Simulation summary

DFT (r2SCAN) gives Sn₃MnCu₈Se₄S₈ [Cm] a computed band gap E_g of 0.0 eV.

hybrid DFT (HSE06) gives SnZnMgO₄ [Imma] a computed band gap E_g of 3.9 eV.